Simulation summary

1. monoclinic Hf3ZrSSe7 (space group Cm), sheet, 2 ML: PBE+D3(BJ) mean nearest-neighbour distance 2.639 Å, z_max − z_min of the atomic positions 9.278 Å, mean interlayer distance 6.067 Å
2. monoclinic NaNiO2(1 0 0) surface, thickness t = 10.0 Å: r2SCAN meta-GGA mean nearest-neighbour distance 1.974 Å, vertical distance between the film's topmost and bottommost nuclei 9.402 Å, shortest nearest-neighbor distance 1.843 Å
3. orthorhombic Nb2WVO8(0 1 0) surface (space group Cmm2), thickness t = 6.8 Å: DFT (PBEsol) (remark: not the ground state) mean nearest-neighbour distance 1.920 Å, vertical distance between the film's topmost and bottommost nuclei 6.810 Å, shortest nearest-neighbor distance 1.842 Å
4. Mn2AlB2 MAB phase(1 0 0) surface, thickness t = 7.2 Å: DFT (PBEsol) mean nearest-neighbour distance 2.002 Å, vertical distance between the film's topmost and bottommost nuclei 5.868 Å, shortest nearest-neighbor distance 1.752 Å